Simulation summary

1. CdZnS2 in Cm: DFT-r2SCAN phonon cut-off frequency ν_max 331 1/cm, maximum ω_LO(Γ) 331 1/cm, first moment of the normalized phonon density of states 192 1/cm, Debye temperature from the mean phonon frequency 368 K, width of the largest phonon bandgap 57 1/cm, ZPE 35.7 meV/atom